Calculated properties

compound, symmetry, method, remark, "ρ_a(673 K), phonon-limited [μΩ-cm]", electron-phonon resistivity at 673 K along [001] [μΩ-cm], orientationally averaged phonon-limited resistivity at 673 K [μΩ-cm]
CaZn5, P6/mmm, RPBE + Boltzmann transport, the same calculation in r2SCAN missed its lab check, 42.9, 27.5, 36.2
hexagonal ReB2, P63/mmc, RPBE + Boltzmann transport, the same calculation in r2SCAN missed its lab check, 35.2, 9.17, 18.1
CaRh2Ge2, I4/mmm, PBEsol + Boltzmann transport, the same calculation in r2SCAN missed its lab check, 40.9, 21.2, 31.2